At the r2SCAN+rVV10 level, ZrTeI (No. 166) shows a maximum magnetic moment on an individual atom of 0.12 Bohr magnetons, a saturation magnetic polarisation Js of 0.03 T, an absolute value of the spin polarization at EF of 11 % and an energy of the lowest non-ferromagnetic order relative to the ferromagnetic state of 1.8 meV per magnetic atom.
At the r2SCAN+rVV10 level, NbNi5Te2 (No. 139) shows a net spin moment of 0.0 μB per atom.
According to DFT (PBE), Yb2SbF7 (Cmcm) has an atomic volume of 15 Å³/atom.
At the r2SCAN meta-GGA level, Li2Ni3Co2O8 (P-1) shows an enthalpy of formation of -1.4 eV/atom.
At the HSE06 hybrid DFT level, KLuO2 (No. 166) shows a calculated bandgap of 5.5 eV.
At the r2SCAN meta-GGA level, Na2BeSiO4 (No. 82) shows a net spin moment of 0.0 μB per atom.
At the r2SCAN+rVV10 level, Rb2Ag3InTe4 (No. 132) shows a net spin moment of 0.0 μB per atom.
At the r2SCAN meta-GGA level, Li2ZnF4 (No. 74) shows a net spin moment of 0.0 μB per atom.
According to r2SCAN meta-GGA, TiNi2Si2 (No. 139) has a maximum magnetic moment on an individual atom of 0.12 Bohr magnetons, a saturation magnetic polarisation Js of 0.07 T, an absolute value of the spin polarization at EF of 15 % and an energy of the lowest non-ferromagnetic order relative to the ferromagnetic state of 1 meV per magnetic atom.
At the r2SCANh level, Rb2LiLuCl6 (No. 225) shows a calculated bandgap of 6.7 eV.
At the r2SCAN meta-GGA level, cubic double perovskite barium magnesium tungstate shows a mass per unit volume of 7.21 g cm⁻³ and an energy relative to competing phases of -54 meV/atom.
According to r2SCAN meta-GGA, Hf2NiPt (No. 51) has an atomic volume of 17 Å³/atom.
At the HSE06 hybrid DFT level, iron(II) telluride (FeTe) (No. 67) shows a calculated Eg^dir of 1.13 eV.
According to DFT (PBEsol), Zr3P (No. 62) has a calculated bandgap of 0.0 eV.
At the HSE06 hybrid DFT level, NaLuO2 (No. 160) shows a calculated bandgap of 5.1 eV.
According to r2SCAN+rVV10, AgZr2Se4 (No. 10) has an enthalpy of formation of -1.3 eV/atom.